First-principles data

r²SCAN on HSE06 geometries run on silicon, Pt at a substitutional site paired with O at an interstitial site, charge -1, spin 1/2, about Cs symmetry, nucleus: Si with 4 Si at 2.36 to 2.37 Å, 5.92 Å from the atom with the most spin, mean of 2 alike (remark: sensitive to the k-mesh; rough, as it's sensitive to the k-mesh; the isotropic part lacks core polarization) finished: A_iso(²⁹Si) = -37.9 MHz, ²⁹Si anisotropic HFCC A_aniso (A∥ = A_iso + 2A_aniso) = -4.22 MHz